Simulation summary

Crystal  Symmetry  System  Theory  Remark  Result
Al adatom on Ru₂Al₃(101) (Os₂Al₃ prototype, Al-terminated)  -  ideal cut, lowest-energy termination  GGA-PBEsol  the same calculation in r2SCAN missed its lab check on pure metals' adatoms; a lower path may exist; this ideal face wouldn't be stable in equilibrium; uses lower magnetic states in which it wasn't relaxed  migration energy barrier transverse to [010] 2.58 eV
the Σ59 (3 3 10)[1-10] symmetric tilt grain boundary in bcc Nb  -  -  r²SCAN  -  minimum Nb-Nb distance 2.44 Å
aqueous cleavage of the Si-O bond of Si(OH)3-OPO(OH)2 (a cluster model of phosphosilicate glass) by water (helped by H3PO4)  -  3 further explicit waters, etchant at 1 mol/L, associative path  LC-ωPBE-D3(BJ)/SMD//B3LYP-D4  this method missed its lab check; the change with temperature is unreliable  base-10 logarithm of the per-bond Eyring rate in s⁻¹ at 80 °C and an etchant concentration of 1 mol L⁻¹ 5.9; base-10 logarithm of the per-bond Eyring rate in s⁻¹ at 160 °C and an etchant concentration of 1 mol L⁻¹ 5.1
gas-phase reaction Si(CH3)3(NHSi(CH3)3) + cyclo[OSiH2OSiH2] → Si(CH3)3(NHSiH2OSiH2OSi(CH3)3)  -  second reactant: a molecular model of a siloxane ring of two Si; surface modeled: silica  r²SCAN-D4//ωB97X-D3(BJ)  not checked against measurements  reaction enthalpy ΔH_r (298 K) -163.2 kJ/mol
NiCl2(10-14)  -  reaction Ni* + 2 Cl* + NH3(g) → Ni vacancy + NiCl(NH2)(g) + HCl(g) at a top Ni atom (originally bonded to 5 Cl), 1.44 nm² cell  rev-vdW-DF2//r²SCAN+rVV10  r2SCAN+rVV10 missed its lab check on which materials etch; its electronic state is in doubt  overall reaction energy, normalized per atom removed 3.64 eV
tetragonal (P42/nmc) phase of HfO₂ doped with Gd on 6.25% of cation sites, with 1.56% of the O sites vacant for charge compensation  -  stress-free, one quasi-random Hf30Gd2O63 cell  LDA  not checked against measurements; 4f levels left out  theoretical band-gap energy (counting any defect levels) 4.28 eV
electron-impact ion-pair formation from gas-phase SiF₃(OAc) yielding SiF₃⁻ and rearranged OAc⁺  -  -  PBE0-D3(BJ)//ωB97X-D3(BJ)  not checked against measurements  reaction threshold energy from thermochemistry at 0 K 10.65 eV
the gas-phase dissociative electron attachment e⁻ + SnMe2Br2 → SnMe2Br⁻ + Br  -  -  ωB97M-V//ωB97X-D3(BJ)  not checked against measurements  reaction threshold energy from thermochemistry at 0 K 1.03 eV
Si2H6 adsorbed on Ni/Si-terminated NiSi(010) (axes b < a < c)  -  -  rev-vdW-DF2  -  change in zero-point vibrational energy (ZPVE) upon adsorption 0 eV; Bader charge on the adsorbate (net) -0.05 e; adsorbate-induced work function change, one adsorbate per 1.16 nm² -0.18 eV; highest harmonic vibrational frequency of the adsorbate 2151 cm⁻¹
bond scission of adsorbed CH₃C(CH)CH₃ that gives CH₃C(CH)CH₂* and H* on copper (111)  -  -  r²SCAN+rVV10//rev-vdW-DF2  the same calculation in rev-vdW-DF2 missed its lab check  forward barrier E_a,fwd, referenced to the adsorbed reactant 1.01 eV
gaseous HfF(NH3)  -  name: amminefluorohafnium  ωB97M-V//ωB97X-D3(BJ)  a ground state's spin is unsure; more diffuse functions might bind the anion more  contribution of hydrogen 1s atomic orbitals to the molecular orbital holding the excess electron in the relaxed anion 13 %; contribution of nitrogen 2s atomic orbitals to the molecular orbital holding the excess electron in the relaxed anion 6 %; contribution of hafnium 5d atomic orbitals to the molecular orbital holding the excess electron in the relaxed anion 5 %; weight of the relaxed anion's excess-electron orbital outside the span of the occupied free-atom shells 77 %; root-mean-square orbital radius r_rms of the excess electron (relaxed anion) 4.0 Å
Al7BN8  Cm  Na on B's site, an ordered alloy  HSE  -  most positive stable charge state 1 e; lower limit of the stable charge states -2 e
Si(100)-(2×1):Cl with one Cl per dimer atom  -  reaction Cl* + aniline → NHPh* + HCl, 1.18 nm² cell  r²SCAN+rVV10  not checked against measurements  reaction energy from the separated reactants to the adsorbed products 0.11 eV; ΔE_rxn (separated reactants → separated products) 0.35 eV; gaseous product desorption energy 0.24 eV
clean Si0.75Ge0.25(001)-2×1  -  band of the symmetric stretch of H bonded to two Si (one mode per cell) at the reacting site after the step Si2H6(g) → Si2H5* + H* (at the two atoms of one dimer (bare Si and bare Si)), 2.4 nm² cell  rev-vdW-DF2  the product may have lower forms  ω_harm 946 cm⁻¹
gas-phase protolysis WH2Cp2 + N2H4 → WH(NH2NH)Cp2 + H2  -  -  r²SCAN-D4//ωB97X-D3(BJ)  the same calculation in ωB97M-V missed its lab check on activation energies  enthalpic barrier at 298 K from infinitely separated reactants along the singlet reaction path 233.1 kJ/mol
zinc-blende SiGe  F-43m  interstitial Fe, an ordered alloy, charge +1, spin 3/2, about C3v symmetry, nucleus: Si with 4 Ge at 2.38 to 2.44 Å and 1 Fe at 2.50 Å, 2.5 Å from the atom with the most spin  r²SCAN on HSE06 geometries  the isotropic part lacks core polarization  ²⁹Si isotropic hyperfine coupling constant 2.79 MHz; anisotropic HF interaction constant b for ²⁹Si (defined by A∥ = a + 2b) 1.17 MHz
amorphous HfO2 with 6.7 OH per nm²  -  reaction O-[C5H13O2Si]* + Hf(OtBu)4 → O-Hf(OtBu)3* + [C5H13O2Si]OtBu* (Hf(OtBu)4 = tetrakis(tert-butoxo)hafnium) at a full inhibitor layer of trimethoxy(propyl)silane (bound by Si(nPr)(OMe)3 + H* → SiC5H13O2* + CH4O; 2.5 per nm²), 1.19 nm² cell, gas at 10 Pa  transition-state theory on rev-vdW-DF2//r²SCAN+rVV10  not checked against measurements; a higher saddle may lie on the way; an unconfirmed saddle; crowded by its periodic images; one patch of a glass that a learned potential made; with estimated vibrations  E_a(from adsorbed state, 250 °C) in the Arrhenius rate law 3.34 eV; log10 of the surface reaction rate constant relative to the adsorbed state, k in s⁻¹, T = 250 °C -23.4; log10 of the site-normalized forward reaction rate in s⁻¹ at 250 °C, treating the reaction as irreversible -33.5
cubic Al₃Sc  Pm-3m  site-exchange disorder, long-range order parameter 0.90, where 1 is ordered and 0 random  GGA-PBEsol  -  d_min(Sc–Sc) 2.91 Å; minimum interatomic distance r_min for Sc-Al pairs 2.81 Å; d_min(Al–Al) 2.76 Å
α-cristobalite SiO₂(101) with single silanols (one OH per surface Si) at 4.9 per nm²  -  reaction O-H* + Mn(EtCp)2 → O-Mn(EtCp)* + EtCpH (first ligand exchange), 1.63 nm² cell  transition-state theory on ωB97M-V//r²SCAN+rVV10  r2SCAN+rVV10 missed its lab check on barriers; a higher saddle may lie on the way; a spin crossing wasn't calculated; the products lie above the transition state  log10 of the rate constant in s⁻¹ from the adsorbed state at 100 °C 8.1; log10 of the rate constant in s⁻¹ from the adsorbed state at 200 °C 9.4; log10 of the rate constant in s⁻¹ from the adsorbed state at 300 °C 10.2; log10 of the rate constant in s⁻¹ from the adsorbed state at 400 °C 10.7
HfZrO4  Cmmm  Er on Hf's site, with the pure elements as reservoirs  r²SCAN with HSE06 band edges  the guest's 4f shell is frozen; not checked against measurements  formation energy (E_F = E_g/2) 0.98 eV; favoured charge state with the Fermi energy at the middle of the band gap -1 e
dissociative electron ionisation of an isolated RuF₄ molecule into RuF₃⁺, atomic fluorine and 2 outgoing electrons  -  -  CCSD(T)//ωB97X-D3(BJ)  not checked against measurements; a ground state's spin is unsure  reaction threshold energy from thermochemistry at 0 K 14.19 eV
Ir(111) with 1.0 F/nm² on the terrace  -  etch step *IrF2 + *F → IrF3(g) (the Ir is an adatom, and takes F from the terrace), 1.02 nm² cell  r²SCAN+rVV10  not checked against measurements; a higher saddle may lie on the way; the saddle may be that of another motion  activation barrier 0.13 eV; backward barrier from the adsorbed product state 0.61 eV
adsorbed cyclo[CH(SiI₃)CHCHCHCH] on the Si-terminated CoSi₂(111) surface  -  -  optB88-vdW//rev-vdW-DF2  the same calculation in rev-vdW-DF2 missed its lab check on binding energies  adsorption free energy in the harmonic approximation at 200 °C and 10 Pa 0.36 eV; adsorption free energy in the harmonic approximation at 300 °C and 10 Pa 0.68 eV; adsorption free energy in the harmonic approximation at 400 °C and 10 Pa 1.00 eV
pair of neutral H and Fe atoms in vacuum  -  lowest electronic state found, head-on collision, by centre-of-mass energy  scalar-relativistic Hartree-Fock  not checked against measurements  minimum approach distance at an energy of 1 eV 1.217 Å; minimum approach distance at an energy of 3 eV 1.095 Å; minimum approach distance at an energy of 10 eV 0.860 Å; minimum approach distance at an energy of 30 eV 0.632 Å; minimum approach distance at an energy of 100 eV 0.4294 Å; minimum approach distance at an energy of 300 eV 0.2831 Å
initially clean TiN(100) with 2.8 O atoms added per nm²  -  recoil ejection of TiO from the surface, kick along the outward normal to the group TiO as a whole, which has 5 Ti-N bonds to the surface and whose Ti lies 1.65 Å below the highest atom, 0.71 nm² cell at 0 K  RPBE on r²SCAN geometries  not checked against measurements  energy cost of removing a neutral TiO group with both fragment and surface held rigid 6.48 eV
bond scission of adsorbed CH₂CHCHCH₂ that gives CH₂CHCCH₂* and H* on rhodium (111)  -  -  optB88-vdW//rev-vdW-DF2  not checked against measurements  reaction energy relative to isolated adsorbed species, without coadsorbate interactions 0.06 eV
gas-phase dissociative electron attachment e⁻ + V(O)Me3 → V(O)Me2⁻ + CH3  -  -  CCSD(T)//ωB97X-D3(BJ)  not checked against measurements; some of this molecule's thresholds have a large triples correction  reaction threshold energy from thermochemistry at 0 K 1.12 eV
SiCO glass without hydrogen (carbon content 9 at.%, represented by Si₄₂C₁₀O₆₄)  -  reaction Si-O + H2 → Si-H + H-O of one molecule with one Si-O bond, at one 1.7 Å bond picked for a low transition state, with the attacked Si bonded to 3 O and 1 C, and the leaving O to 2 Si at an angle of 125° to the bond  r²SCAN+rVV10  the glass is a bond-switching model  zero-point vibrational energy correction for the pre-reactive complex with respect to the separated molecule and glass 0.03 eV; zero-point energy correction to the transition-state energy relative to the free gas and the empty glass 0.10 eV; ZPE-corrected minus uncorrected reaction energy (both measured from the free gas and the empty glass) 0.27 eV
clean Co(0001)  -  reaction C6H17N2Si* + H2 → SiMe2(NMe2)2 + H* at a full inhibitor layer of bis(dimethylamino)dimethylsilane (bound by SiMe2(NMe2)2 → SiC6H17N2* + ½ H2; 0.7 per nm²), 1.47 nm² cell, gas at 10 Pa  transition-state theory on optB88-vdW//r²SCAN+rVV10  r2SCAN+rVV10 missed its lab check on layers' densities and losses; a higher saddle may lie on the way; includes a rearrangement of the surface  log₁₀ of the net reaction rate per surface site (s⁻¹) at 150 °C, side reactions ignored 1.2; log₁₀ of the net reaction rate per surface site (s⁻¹) at 250 °C, side reactions ignored 2.0; log₁₀ of the net reaction rate per surface site (s⁻¹) at 350 °C, side reactions ignored 2.6; log₁₀ of the net reaction rate per surface site (s⁻¹) at 450 °C, side reactions ignored 3.0
pair of neutral Li and Ti atoms in vacuum  -  lowest electronic state found, head-on collision, by centre-of-mass energy  scalar-relativistic r²SCAN  not checked against measurements  minimum approach distance at an energy of 300 eV 0.4183 Å; minimum approach distance at an energy of 1000 eV 0.2536 Å; minimum approach distance at an energy of 3000 eV 0.1385 Å
bixbyite In2O3  Ia-3  interstitial F next to interstitial H, charge 0  r²SCAN  such values missed their lab check  initial-state O 1s core-level shift ΔE_B with respect to the perfect crystal for the atom at 3.5 Å from the defect centre -0.03 eV; initial-state O 1s core-level shift ΔE_B with respect to the perfect crystal for the atom at 3.6 Å from the defect centre -0.01 eV; initial-state O 1s core-level shift ΔE_B with respect to the perfect crystal for the atom at 3.7 Å from the defect centre 0.09 eV; initial-state O 1s core-level shift ΔE_B with respect to the perfect crystal for the atom at 3.9 Å from the defect centre -0.29 eV; initial-state O 1s core-level shift ΔE_B with respect to the perfect crystal for the atom at 4.9 Å from the defect centre 0.23 eV
Pca2₁ HfO₂ with 6.25% Gd on cation sites, compensated by vacancies on 1.56% of O sites  -  (111) film at +3% biaxial strain, one quasi-random Hf30Gd2O63 cell, single domain, axis 1 the long one and 3 along the polarization as counted from fluorite  GGA-PBEsol  not checked against measurements; functionals disagree widely  clamped-film piezoelectric coefficient d33,f along the film normal 1.00 pm/V